1. a free-standing (110) film of 6 cation layers cut from tetragonal (P42/nmc) ZrO2, indexed on a 3.6 × 3.6 × 5.2 Å cell, at +3% biaxial strain, bare, held to its symmetry: one-shot HSE06 on r²SCAN+rVV10 orbitals and geometries (remark: not checked against measurements; keeps its phase only while its symmetry is held; the k-mesh can miss a band edge) IP (average of both sides) 7.77 eV, mean of the top- and bottom-surface EAs 3.28 eV, theoretical E_gap (counting any surface states) 4.49 eV
2. Si-I, C(Si)–Fᵢ center, charge -1, Cs but nearly C2v symmetry, local vibrational mode: the 3rd highest of 3: r²SCAN (remark: less sure, as it changed much in a smaller cell) mode kinetic energy fraction on the defect C 0.69, greater of the fractional contributions to the mode kinetic energy from the 2 Si neighbours 1.97 Å away from the C of the defect 0.05, fraction of the mode's kinetic energy on a Si atom 1.97 Å from the defect's C atom (smaller fraction of 2 such atoms) 0.05, kinetic energy distribution (KED) fraction for one silicon atom 2.02 Å from the defect's fluorine 0.04, kinetic energy distribution (KED) fraction for one silicon atom 1.88 Å from the defect's fluorine 0.03, angle between ⟨110⟩ and the displacement of the defect C atom 0 °
3. the aqueous equilibrium [Ce(SO4)(H2O)7]⁺ ⇌ [Ce(SO4)(OH)(H2O)6] + H⁺, ligand, in any protonation state: sulfate: LC-ωPBE-D3(BJ)/SMD//B3LYP-D4 with no outer waters and a literature proton hydration energy (remark: the same calculation in ωB97M-V/SMD missed its lab check; the method's mean absolute error on like measurements is 4.1 log units) pK_a at 25 °C 11.7
4. wz-AlN alloyed with As at an anion fraction of 4.17%, no applied stress or strain, Al₄₈N₄₆As₂ cell, mono-domain: GGA-PBEsol (remark: the same calculation in r2SCAN+rVV10 missed its lab check) d33 5.5 pm/V, d31 -2.2 pm/V, d15 -3.1 pm/V, d33,f (clamped film, along c) 4.27 pm/V